Computed values

Mg6Sn5Bi(001) slab (space group Immm, no. 71), 21.7 Å film
functional: r2SCAN meta-GGA
surface energy: 0.5 J m⁻²

Rh2In5 (space group C2/m), (001) surface, 14.3 Å film
functional: PET-OMat-S (machine-learned potential)
surface energy: 0.8 J m⁻²

Mn2Ga2Ge(10-10) slab (space group P-3m1, no. 164), 7.1 Å film
functional: HSE06 hybrid DFT
remark: doubtful: it includes the strain energy of another functional's geometry
surface energy: 0.8 J m⁻²

NaSrAs(110) slab (space group F-43m, no. 216), 12.6 Å film
functional: GGA-PBEsol
surface energy: 0.6 J m⁻²

La2Pd6P(0001) slab (space group R-3m, no. 166), 17.0 Å film
functional: HISS
remark: doubtful: it includes the strain energy of another functional's geometry
surface energy: 0.9 J m⁻²

HgGeSb2(110) slab (space group I-42d, no. 122), 11.2 Å film
functional: MACE-MPA-0 (machine-learned potential)
surface energy: 0.3 J m⁻²

GaAlP2 (space group R-3m), (11-20) surface, 9.6 Å film
functional: r2SCAN+D4
surface energy: 1.1 J m⁻²

Y3ZnGa2(110) slab (space group P4/mmm, no. 123), 7.4 Å film
functional: GGA-PBEsol
remark: doubtful: the cell's symmetry or starting geometry may have kept it from a lower structure
surface energy: 1.2 J m⁻²